First-principles data

ScIrAs (scandium iridium arsenide) (space group P-62m)
functional: GGA-PBEsol
volume: 16.1 Å³/atom

KLaHf2O6 (potassium lanthanum hafnium oxide) (space group P4/mmm)
functional: SevenNet-0+D3(BJ) (machine-learned potential)
volume: 13.8 Å³/atom